Formula	System	Functional	Remark	Result
Ga-Zn-O in the amorphous phase (Ga:Zn at. ratio 1:1)	Ga atom (bonded to 4 O; 3.68 Å from the defect) at an O vacancy (charge +2; the missing O was bonded to 2 Ga and 1 Zn; nearest metals Ga at 2.0 Å, Ga at 2.1 Å, Zn at 2.1 Å, Ga at 2.2 Å and Ga at 3.2 Å)	LAK on r²SCAN geometries	such values missed their lab check; a learned potential made the glass; includes a lasting rearrangement of the glass	C_Q(⁷¹Ga) -14.0 MHz
Ga-Zn-O in the amorphous phase (Ga:Zn at. ratio 5:1)	Ga atom (bonded to 5 O at 1.85 to 2.05 Å), defect-free, melt-quenched sample 5	r²SCAN with semicore states	such values missed their lab check; a learned potential made the glass	C_Q(⁷¹Ga) -19.2 MHz
amorphous In-Ga-Zn-O (In:Ga:Zn = 1:3:6)	Ga atom (bonded to 4 O; 2.83 Å from the defect) at an O vacancy (charge 0; the missing O was bonded to 1 Ga and 2 Zn; nearest metals Zn at 1.3 Å, Ga at 1.6 Å, Ga at 2.8 Å, Zn at 2.9 Å and Zn at 3.4 Å)	HSE06 on r²SCAN geometries	such values missed their lab check; a learned potential made the glass	C_Q(⁷¹Ga) 11.6 MHz
Ga-Zn-O in the amorphous phase (Ga:Zn at. ratio 2:1)	Ga atom (with a share of the trapped electrons; neighbours O at 1.88, 1.89 and 1.95 Å; nearest metal Ga at 2.62 Å; 1.5 Å from the defect) at an O vacancy (charge 0; the missing O was bonded to 2 Ga and 1 Zn; nearest metals Ga at 1.5 Å, Ga at 1.5 Å, Zn at 2.3 Å, Ga at 2.9 Å and Ga at 3.3 Å)	DFT-r2SCAN	such values missed their lab check; a learned potential made the glass	C_Q(⁷¹Ga) 17.6 MHz; asymmetry parameter of the nuclear quadrupole interaction 0.74
a-Ga$_{2}$O$_{3}$	Ga atom (bonded to 5 O at 1.84 to 2.25 Å), defect-free, melt-quenched sample 5	LAK on r²SCAN geometries	such values missed their lab check; a learned potential made the glass	C_Q(⁷¹Ga) -21.7 MHz
In-Ga-O in the amorphous phase (In:Ga at. ratio 1:2)	Ga atom (bonded to 5 O at 1.90 to 2.03 Å), defect-free, melt-quenched sample 5	LAK on r²SCAN geometries	such values missed their lab check; a learned potential made the glass; the sign means little, as η is near 1	C_Q(⁷¹Ga) 16.1 MHz
Ga-Zn-O in the amorphous phase (Ga:Zn at. ratio 1:2)	Ga atom (bonded to 4 O at 1.81 to 1.98 Å), defect-free, melt-quenched sample 7	LAK on r²SCAN geometries	such values missed their lab check; a learned potential made the glass	C_Q(⁷¹Ga) 23.2 MHz
amorphous In-Ga-Zn-O (In:Ga:Zn = 10:1:1)	Ga atom (bonded to 4 O at 1.84 to 1.89 Å), defect-free, melt-quenched sample 5	r²SCAN with semicore states	such values missed their lab check; a learned potential made the glass	C_Q(⁷¹Ga) -16.4 MHz